BaGaAlTe₄ (P4/nbm, #125) by r2SCAN+rVV10 shifted to the HSE06 gap -> calculated onset–gap separation (E_onset − E_gap) 0.77 eV, direct absorption onset at α = 10 μm⁻¹ 2.83 eV, optical absorption coefficient for vertical transitions at a wavelength of 589 nm 0.42 per μm, η_max of an ideal 0.5 μm thick solar cell (direct transitions only) 14.1 %
RbCdBr₃ (Pnma, #62) by r2SCAN+rVV10 -> ⟨q_Bader⟩(Rb) 0.84 e, ⟨q_Bader⟩(Cd) 1.09 e, ⟨q_Bader⟩(Br) -0.64 e